First-principles data

formula	system	theory	remark	result
bilayer of WSSe (S-W-Se from the bottom) on WSSe (Se-W-S from the bottom) with its upper layer shifted 1/6 of the cell's long diagonal from AbA AbA stacking	under a vertical pressure of 2 GPa, sites lettered from the bottom, anions in capitals, AbA BcB is at 1/3	r2SCAN+rVV10	not checked against measurements	energy (enthalpy) difference with respect to the AbA BcB configuration 83.81 meV per unit cell; interlayer distance between facing atomic planes 3.216 Å; Δφ (electrostatic potential in vacuum, above minus below) -17.8 mV
MoSSe bilayer at 50% of the way from AbA BcB to AbA CaC stacking, upper layer S-Mo-Se and lower layer Se-Mo-S (bottom to top)	2 GPa out-of-plane compression, bottom-to-top site notation, anions capitalized	HSE06-D3(BJ) on r2SCAN+rVV10 geometries	not checked against measurements; sensitive to the layer spacing, which this method didn't relax	energy (enthalpy) difference with respect to the AbA BcB configuration 39.68 meV per unit cell